## tetragonal Ti2WNbC4 (P4mm, no. 99)
HSE06 hybrid DFT results
volume: 10 Å³ per atom

## VWC<sub>2</sub> (No. 25)
r2SCAN-L results
density of states within about 0.2 eV of the Fermi level: 0.773 states/eV per atom
mean Fermi velocity: 2.838 10⁵ m/s

## SnInCu<sub>10</sub> (No. 12), -2.4% (010) biaxial strain, out-of-plane dimension fixed
HSE06 hybrid DFT results
calculated band gap: 0.0 eV

## Zr<sub>3</sub>BC<sub>3</sub> (No. 123)
DFT (PBEsol) results
resistivity at 300 K: 29 μΩ cm

## Zn<sub>4</sub>Cd<sub>2</sub>SOTe<sub>4</sub> (No. 5)
DFT (PBEsol) results
shear modulus (Hill average): 19.85 GPa
Young's modulus (Hill average): 53.34 GPa
highest zone-centre vibration of the computed cell: 368.2 cm⁻¹
energy of mixing from CdZn2STe2 and CdZn2OTe2 in the Imm2 structure: -2.162 meV/atom
Poisson's ratio (Hill average): 0.343
longitudinal speed of sound in a polycrystal: 3.780 km/s

## Bi<sub>2</sub>GaScS<sub>6</sub> (No. 6)
r2SCAN meta-GGA results
hole mass (harmonic mean over directions): 0.769 m_e
highest zone-centre vibration of the computed cell: 355.0 cm⁻¹
energy of mixing from ScBiS3 and GaBiS3 in the P21/m structure: 24.13 meV/atom

## W4GaC2As (P-6m2)
DFT-LDA results
density of states within about 0.2 eV of the Fermi level: 0.537 states/eV per atom

## chalcopyrite AlCuSe<sub>2</sub> (No. 122), under biaxial strain of -2% in the (100) plane
HSE06 hybrid DFT results
calculated band gap: 2.3 eV
measured: unstrained AlCuSe2 (I-42d): band gap 2.67 eV (direct)

## Sc<sub>6</sub>SiGeC<sub>2</sub> (No. 225), +1.6% (001) biaxial strain, out-of-plane dimension fixed
HSE06 hybrid DFT results
density of states within about 0.2 eV of the Fermi level: 0.404 states/eV per atom
energy relative to the unstrained cell: 8.148 meV/atom
mean in-plane stress, positive in tension: 4.510 GPa

## GaCuNi<sub>2</sub> (No. 139)
DFT (PBEsol) results
lowest optical phonon at the zone centre (negative if imaginary): 192.4 cm⁻¹

## Mo<sub>4</sub>TiNb (No. 65)
DFT (PBEsol) results
bulk modulus: 230 GPa

## PtNiCu2Al4 (Pmmm)
DFT-LDA results
density of states within about 0.2 eV of the Fermi level: 0.235 states/eV per atom